MgVGe (P4/nmm) | PBEsol+DMFT | computed electronic band gap 0.00 eV